Computed values

Q: What does MACE-MPA-0 (machine-learned potential) give for Hf substituting for Lu in Lu2Si2O7 [C2/m] (1 in 6)?
A: The energy of substitution is 0.90 eV.

Task: estimate the r²SCAN result for In_Sn in SrAg2SnS3Se [P1] (1-in-4 replacement).
Answer: energy of substitution -0.43 eV

Q: What does HSE give for Sn_In in rock-salt indium arsenide (1-in-16 replacement) (remark: doubtful)?
A: The energy of substitution is -0.05 eV.

Task: estimate the r2SCAN+D4 result for In substituting for Si (site 1 of 2) in orthorhombic SiAs2 [Pbam] (1 in 16) (remark: doubtful: it includes the strain energy of another functional's geometry).
Answer: energy of substitution 0.86 eV

Task: estimate the MACE-MPA-0 (machine-learned potential) result for Ba substituting for Rb in Rb2VCl4Br2 [I4/mmm] (1 in 8).
Answer: energy of substitution -2.94 eV

Task: estimate the HSE result for Pb_Sn in In7Sn2 [P-31m] (1-in-6 replacement) (remark: doubtful: it includes the strain energy of another functional's geometry).
Answer: energy of substitution -0.12 eV

Q: What does r²SCAN give for O_N in U2N2Te [I4/mmm] (1-in-10 replacement) (remark: doubtful: it includes the strain energy of another functional's geometry)?
A: The energy of substitution is -2.64 eV.

Q: What does MS1 give for Ag_Mg (14-fold site) in BaMg6Sn2 [P4/mmm] (1-in-24 replacement) (remark: doubtful: it includes the strain energy of another functional's geometry)?
A: The energy of substitution is -0.41 eV.

Task: estimate the r²SCAN result for Cd_Ga in WCr4Ga [F-43m] (1-in-4 replacement).
Answer: energy of substitution 1.31 eV

Task: estimate the DFT-LDA result for As_S (next to 2 S) in NaTlS3 [Cm] (1-in-18 replacement) (remark: doubtful: it includes the strain energy of another functional's geometry).
Answer: energy of substitution 0.56 eV

Q: What does r2SCAN+D4 give for In_Zn (site 1 of 2) in BeZn3O4 [Pmn2_1] (1-in-12 replacement)?
A: The energy of substitution is 1.55 eV.

Q: What does OFR2 give for Ta_Ti (site 1 of 2) in Ti3GeO8 [P-4m2] (1-in-12 replacement) (remark: doubtful: it includes the strain energy of another functional's geometry)?
A: The energy of substitution is 1.14 eV.